DFT results

According to the Bethe-Salpeter equation (on r²SCAN's bands, from HSE06's gap), Ge7F16 (Cc) (gap: HSE06) has a photon energy of the first bright exciton (counted from HSE06's gap) of 4.53 eV.
According to DFT-r2SCAN, MgZn₄O₅ (No. 36) has a formation energy of -1.89 eV/atom.
At the DFT-r2SCAN level, the (001) surface of LaGaTe2 (Pmc21) shows a surface energy of 0.49 J/m2.
According to DFT-r2SCAN, Sr₄IrZn₃ (No. 25) has a theoretical band gap of 0.00 eV.
At the the study of adsorption in HSE06+D4 (starting from r²SCAN+rVV10's structures) level, the fluorite-type uranium dinitride(111) surface shows an adsorption energy of H by HSE06+D4 of -1.44 eV.
At the the Wannier-Mott model (on r²SCAN's masses and permittivity) level, Zn₃SeS₂ (No. 9) (remark: by the Wannier-Mott model) shows a theoretical binding energy of the exciton that the optical gap counts of 0.05 eV.
At the DFT-r2SCAN level, TaV2W2Si10 (C2) shows a volume of 13.2 Å³/atom.
At the the study of doping limits (r²SCAN+rVV10, against HSE06's band edges) level, Mg₄Te₃Se (No. 31) shows a n-type doping limit below the conduction-band bottom of -0.17 eV.